GGA-PBEsol gives WTiCP in No. 160 a density of states within about 0.2 eV of the Fermi level of 0.523 states/eV per atom and a mean Fermi velocity of 3.915 10⁵ m/s.
GGA-PBE gives Ti₃CN₂ in No. 71 (remark: doubtful: it includes the strain energy of another functional's geometry) a formation energy of -1.5 eV/atom.
WC predicts that the (010) facet of Ge₂Sc₂SeTe₄ in No. 8 (11.5 Å thin film) (remark: doubtful: it includes the strain energy of another functional's geometry) has a surface energy of 0.3 J/m2.
PBE+D3(BJ) predicts that Mo₂W₂S₇Se in No. 6 has a volume of 18 Å³/atom.
GGA-PBEsol gives a vanadium dopant on a Nb site in NbSi₃C₄ in No. 156 (1-in-4 replacement) a density of states within about 0.4 eV of the Fermi level of 0.233 states/eV per atom, a spin polarisation near the Fermi level of -2.01 %, a net spin moment of the cell of 1.396 μB and a largest spin moment on one atom of 0.463 μB.
SevenNet-l3i5 (machine-learned potential) gives a neutral Ru antisite on the Ir site (Ru_Ir) in Ru-Ir compound RuIr in No. 187 (36-atom supercell, Ir-rich conditions) a formation energy of 0.0 eV.
PBE+D3(BJ) predicts that a nanosheet of tin(II) oxide (SnO) in No. 31 (1 monolayer) has an electron affinity of 2.8 eV. Experiment gives SnO (P4/nmm) an electron affinity of 3.8 eV (printed film about 4 nm thick, UPS).
GGA-PBEsol gives a Cd dopant on a Mg site (Cd_Mg) in Mg-Sc compound Mg₂Sc in No. 194 (1-in-16 replacement) a substitution energy of -0.3 eV.
revPBE+D3(BJ) gives a Ge dopant on an Al site (Ge_Al) (site 1 of 3) in gallium aluminum phosphide GaAl₂P₃ in No. 21 (1-in-8 replacement) a calculated widest gap near the Fermi level of 1.310 eV and a calculated gap between filled and empty levels of 0.000 eV.
PBE+D3 gives an Au dopant on a Zn site (Au_Zn) in zinc germanium dinitride (ZnGeN₂) in No. 160 (1-in-7 replacement) a net spin moment of the cell of 1.007 μB and a largest spin moment on one atom of 0.262 μB.
r²SCAN gives Sn₂Hf₂Te₃SSe₄ in No. 1 a mean electron effective mass of 0.56 m_e.
r²SCAN gives the (010) facet of titanium vanadium silicide TiVSi₄ in No. 38 (7.0 Å thin film) a work function of 4.6 eV.
r²SCAN gives a neutral vacant Ni site (Va_Ni) in Mn-Ni-In compound MnNi₂In in No. 225 (supercell size: 32 atoms) a density of states within about 0.4 eV of the Fermi level of 0.507 states/eV per atom, a spin polarisation near the Fermi level of -35.35 %, a net spin moment of the cell of 39.18 μB and a largest spin moment on one atom of 3.977 μB.
LDA predicts that the hafnium tin sulfide HfSn₂S₆ in No. 12 (remark: doubtful: the gap is so narrow that the bands may be inverted) has a mean electron effective mass of 0.69 m_e.
GGA-PBEsol predicts that Zn4HfSnO8 in F-43m has a transverse speed of sound in a polycrystal of 2.615 km/s and an elastic Debye temperature of 388.2 K.
MACE-MPA-0+D3(BJ) (machine-learned potential) gives the (100) facet of rutile hafnium(IV) oxide (7.2 Å thin film) a surface energy of 1.5 J/m2.
PBE+D3(BJ) predicts that a sheet of GeSSe in P21/m (1 layer) (remark: doubtful: the gap is so narrow that the bands may be crossed or inverted) has a calculated band gap of 0.0 eV.
GGA-PBE gives the (0001) facet of hexagonal niobium disilicide (6.6 Å thin film) a density of states within about 0.2 eV of the Fermi level of 0.883 states/eV per atom.
HSE06@PBE gives the (010) facet of baddeleyite (zirconium(IV) oxide) (10.4 Å thin film) an ionization energy of 4.8 eV.
PW91 gives the (100) facet of indium gallium arsenide In₂GaAs₃ in No. 44 (8.4 Å thin film) (remark: doubtful: it includes the strain energy of another functional's geometry) a surface energy of 0.5 J/m2.
GGA-PBEsol predicts that a Co dopant on a B site (Co_B) (site 1 of 2) in LaB₂O₄Cl in No. 2 (1-in-8 replacement) has a lattice constant a of 4.285 Å, a lattice constant b of 6.625 Å, a lattice constant c of 8.169 Å, a mean distance from the doped site to its 3 nearest neighbours of 1.808 Å and a change in volume per atom of 3.063 %.
GGA-PBE predicts that Cd2HgZn2S5 in Cm has a lattice constant a of 13.43 Å, a lattice constant b of 4.042 Å, a lattice constant c of 9.980 Å, a density of 5.020 g/cm³, a mean distance to the nearest neighbour of 2.444 Å and a β of the conventional cell of 119.0 °.
LDA gives a neutral vacant Se site (Va_Se) in ZrSSe in No. 187 (24-atom cell, μi = μi(pure element)) (remark: doubtful: it includes the strain energy of another functional's geometry) a formation energy of 1.9 eV.
GGA-PBEsol gives diamond-cubic Ge in Fd-3m a density of states within about 0.4 eV of the Fermi level of 0.041 states/eV per atom and a highest zone-centre vibration of the computed cell of 284.5 cm⁻¹.
HSE03 predicts that a Sn dopant on a Ti site (Sn_Ti) in cubic perovskite strontium titanium trioxide (1-in-8 replacement) has a calculated widest gap near the Fermi level of 3.278 eV and a calculated gap between filled and empty levels of 3.278 eV. Experimentally, undoped SrTiO3 (cubic perovskite, Pm-3m) has a band gap of 3.25 eV.
r2SCAN+SOC predicts that the (111) surface of AuSn2 in Fm-3m (7.7 Å film) (remark: doubtful: it includes the strain energy of another functional's geometry) has a surface energy of 0.3 J/m2.
MS2 gives the (110) facet of Hf-Ta compound Hf₂Ta₃ in No. 12 (8.8 Å thin film) a density of states within about 0.2 eV of the Fermi level of 1.306 states/eV per atom.
LDA predicts that SnCaGeO₅ in No. 15 has a mean electron effective mass of 0.35 m_e.
GGA-PBE predicts that a nanosheet of germanium carbide (GeC) has an ionization energy of 4.8 eV.
SevenNet-0+D3(BJ) (machine-learned potential) gives BiCa₁₂P₂Sb₃O₃ in No. 42 a volume of 24 Å³/atom.
GGA-PBEsol predicts that a Zn dopant on an Al site (Zn_Al) in Li-Ag-Al compound Li₂AgAl in No. 216 (1-in-8 replacement) has a lattice constant a of 6.222 Å, a mean distance from the doped site to its 8 nearest neighbours of 2.681 Å and a change in volume per atom of -0.147 %.
HSE06@PBE gives the (110) facet of rock salt NaCl (12.1 Å thin film) an electron affinity of 1.7 eV. In the lab, NaCl (rock salt, Fm-3m) shows an electron affinity of 0.5 eV (single crystal, from lowering of Na work function at Na colloids in NaCl, photoconductivity versus photoemission threshold).